DFT results

Calculations on tetragonal Sc2PdGa [P4/mmm, no. 123] with DFT-r2SCAN yield a mean atoms-in-molecules (AIM) basin volume for Sc of 11.4 Å^3, a mean atoms-in-molecules (AIM) basin volume for Pd of 25.5 Å^3 and a mean atoms-in-molecules (AIM) basin volume for Ga of 24.7 Å^3.

Calculations on Zr2ZnAl [P4/mmm] with DFT-r2SCAN yield a mean atoms-in-molecules (AIM) basin volume for Zr of 17.3 Å^3, a mean atoms-in-molecules (AIM) basin volume for Zn of 19.9 Å^3 and a mean atoms-in-molecules (AIM) basin volume for Al of 20.7 Å^3.

With DFT-r2SCAN, we obtain for orthorhombic MnAl5 [Pmma, no. 51] a mean atoms-in-molecules (AIM) basin volume for Mn of 20.1 Å^3 and a mean atoms-in-molecules (AIM) basin volume for Al of 14.3 Å^3.

With DFT-r2SCAN, we obtain for trigonal MoFeGaC [P-3m1, no. 164] a mean atoms-in-molecules (AIM) basin volume for Mo of 13.6 Å^3, a mean atoms-in-molecules (AIM) basin volume for Fe of 9.9 Å^3, a mean atoms-in-molecules (AIM) basin volume for Ga of 15.4 Å^3 and a mean atoms-in-molecules (AIM) basin volume for C of 8.9 Å^3.

With DFT-r2SCAN, we obtain for orthorhombic Sm11Ni4In9 [Cmmm, no. 65] a mean atoms-in-molecules (AIM) basin volume for Sm of 21.0 Å^3, a mean atoms-in-molecules (AIM) basin volume for Ni of 20.8 Å^3 and a mean atoms-in-molecules (AIM) basin volume for In of 31.0 Å^3.

With DFT-r2SCAN, we obtain for tetragonal Mg4NiRh5 [P4/mmm, no. 123] a mean atoms-in-molecules (AIM) basin volume for Mg of 5.1 Å^3, a mean atoms-in-molecules (AIM) basin volume for Ni of 10.9 Å^3 and a mean atoms-in-molecules (AIM) basin volume for Rh of 22.4 Å^3.

With r2SCAN+rVV10, we obtain for trigonal CeHgI6 [P-31m, no. 162] a mean atoms-in-molecules (AIM) basin volume for Ce of 20.0 Å^3, a mean atoms-in-molecules (AIM) basin volume for Hg of 22.5 Å^3 and a mean atoms-in-molecules (AIM) basin volume for I of 47.5 Å^3.

Calculations on hexagonal AgTa3S6 [P63/mcm, no. 193] with DFT-r2SCAN yield a mean atoms-in-molecules (AIM) basin volume for Ag of 18.7 Å^3, a mean atoms-in-molecules (AIM) basin volume for Ta of 12.9 Å^3 and a mean atoms-in-molecules (AIM) basin volume for S of 23.5 Å^3.

With r2SCAN+rVV10, we obtain for monoclinic C12H20Cl2N2O2Pd [P21, no. 4] a mean atoms-in-molecules (AIM) basin volume for N of 11.8 Å^3, a mean atoms-in-molecules (AIM) basin volume for H of 6.6 Å^3, a mean atoms-in-molecules (AIM) basin volume for Pd of 19.2 Å^3, a mean atoms-in-molecules (AIM) basin volume for C of 8.0 Å^3, a mean atoms-in-molecules (AIM) basin volume for O of 15.4 Å^3 and a mean atoms-in-molecules (AIM) basin volume for Cl of 30.8 Å^3.

Calculations on TiPdPtCu [F-43m] with DFT-r2SCAN yield a mean atoms-in-molecules (AIM) basin volume for Ti of 9.1 Å^3, a mean atoms-in-molecules (AIM) basin volume for Pd of 16.7 Å^3, a mean atoms-in-molecules (AIM) basin volume for Pt of 20.2 Å^3 and a mean atoms-in-molecules (AIM) basin volume for Cu of 11.3 Å^3.

Calculations on monoclinic La3FeC4 [C2/m, no. 12] with DFT-r2SCAN yield a mean atoms-in-molecules (AIM) basin volume for La of 22.1 Å^3, a mean atoms-in-molecules (AIM) basin volume for Fe of 16.3 Å^3 and a mean atoms-in-molecules (AIM) basin volume for C of 14.0 Å^3.

With r2SCAN+rVV10, we obtain for triclinic C20H18N8NiS4 [P-1, no. 2] a mean atoms-in-molecules (AIM) basin volume for Ni of 13.3 Å^3, a mean atoms-in-molecules (AIM) basin volume for C of 10.2 Å^3, a mean atoms-in-molecules (AIM) basin volume for N of 17.6 Å^3, a mean atoms-in-molecules (AIM) basin volume for H of 5.6 Å^3 and a mean atoms-in-molecules (AIM) basin volume for S of 26.7 Å^3.